Simulation summary

Re2Mo2S3Se2Te3 in Cm by r2SCAN+D3(BJ)-ATM → density of electronic states g(E) within roughly 0.4 eV on either side of the Fermi level 0.396 states/eV per atom
MnCoSi (manganese cobalt silicide) in Pnma, (1 0 0)-oriented surface, slab thickness = 11.2 Å by MACE-MPA-0 (machine-learned potential) → surface energy 2.27 J/m²